Calculated properties

DFT (LDA) gives LaPt2Au3 [Imm2] a formation energy of -0.64 eV/atom.
DFT (r2SCAN) gives the (021) surface of Ti3Ta5Ir8Cu3Si8 [Amm2] (remark: may be polar) a surface energy of 2.05 J/m2.
r2SCAN+rVV10 predicts that GdSc22CrTe12S24 [Pmm2] has a theoretical band gap of 1.01 eV.
r2SCAN+rVV10 gives the Se2O5(10-2) surface [P2_1/c] a surface energy of 0.22 J/m2.
r2SCAN+U+rVV10 predicts that Tl23Cu8MoIBr47 [P1] has a volume of 29.3 Å³/atom.
DFT (r2SCAN) gives Sr3W2O9 [C2/c] a theoretical band gap of 3.31 eV.
r2SCAN+rVV10 predicts that TlTiSbO6 [P312] has a density of 7.14 g/cm³, an energy above competing phases of 34 meV/atom and a cohesive energy of 4.99 eV/atom.
r2SCAN+rVV10 predicts that rocksalt CsBr has a net magnetic moment of 0.00 μB/atom.
DFT (LDA) predicts that a neutral Zn monovacancy in Zn23BeS23 [P1] (zinc chemical potential at its upper limit) has a formation energy of 0.44 eV.
DFT (r2SCAN) gives Ag3SO4 [Fm-3m] a shear modulus of 22 GPa and a Young's modulus of 60 GPa.
the study of doping limits (r2SCAN, against HSE06's band edges) predicts that TiSi17N24 [Pm] has a p-type doping limit above the valence-band top of -0.10 eV.
r2SCAN+rVV10 gives HfZr3O [Pm-3m] a volume of 18.5 Å³/atom.
DFT (r2SCAN) predicts that LaRu2Ge2 [I4/mmm] has a volume of 18.8 Å³/atom.
DFT (r2SCAN) gives Hf2Zr2Si7P [C2/m] a volume of 16.6 Å³/atom.
the study of adsorption in BEEF-vdW (on RPBE's structures) gives the Cu2Sb-type MnAlGe(001) surface (slab: large) a spread of the adsorption energy of H over BEEF-vdW's ensemble of 0.12 eV, a spread of the adsorption energy of S over BEEF-vdW's ensemble of 0.16 eV and a spread of the adsorption energy of H less that of S over BEEF-vdW's ensemble of 0.18 eV.
DFT (r2SCAN) gives a dilute O solute in Sc2TaN2 [P4/nmm] a heat of solution of O on N's site of -6.75 eV, a heat of solution of O on N's site at saturation of 0.26 eV and a change of volume by one atom of O on N's site of -1.6 Å³.